When the reaction Ge-H* + Hf(NMe2)4 → Ge-Hf(NMe2)3* + HNMe2 (ligand exchange on a hydrogen-ended surface) on H-terminated Ge(100)-(2×1) with one H per dimer atom (1.28 nm² surface cell) is calculated with transition-state theory on HSE06-D3(BJ)//r2SCAN+rVV10 (remark: not checked against measurements), the log10 of the rate constant of crossing the barrier in s⁻¹ (from the adsorbed state, 100 °C) is 8.7, the log10 of the rate constant of crossing the barrier in s⁻¹ (from the adsorbed state, 200 °C) is 9.6, the log10 of the rate constant of crossing the barrier in s⁻¹ (from the adsorbed state, 300 °C) is 10.1 and the log10 of the rate constant of crossing the barrier in s⁻¹ (from the adsorbed state, 400 °C) is 10.5.